DFT results

Compound & Symmetry & System & Functional & Result \\
\hline
Rb$_2$PbHgBr$_6$ & Fm$\bar{3}$m, No. 225 & - & r2SCAN+rVV10 & electron band mass 0.23 m0 \\
AuSc$_2$GeTe$_5$ & P2/m, No. 10 & - & r2SCAN & high-frequency dielectric constant ε$_∞$ 13.81 \\
La$_2$IO$_6$Cl & P2$_1$2$_1$2, No. 18 & element: I & r2SCAN, harmonic & r2SCAN rms vibrational amplitude of I per Cartesian direction at 298 K 0.067 angstrom \\
LiPSe$_2$ & Pm, No. 6 & - & r2SCAN & volumetric mass density 3.91 g/cm3; atomization energy per atom 3.08 eV atom⁻¹ \\